A surface Pt atom (bonded to 9 Pt, and to C of the adsorbate; 0.2 Å above the adsorbate-free surface's top heavy atom; one of 2 alike) beside the adsorbed product of the step ZnEt* → Zn* + Et* (earlier: ZnEt2 dissociates at its bond to Et) on Pt(111) (clean surface) (coverage = 0.94/nm2) was studied in r2SCAN+rVV10 (remark: the program warned about the relaxation's electronic state; the product may have lower forms), where its lower end of the Pt–Pt bond-length range equals 2.76 angstrom, its length of the longest platinum–platinum bond equals 2.94 angstrom and its d(Pt–C_ads) equals 2.07 angstrom.